DFT-r2SCAN gives PdAgGa2 [P4/mmm] a ΔHf of -0.2 eV/atom.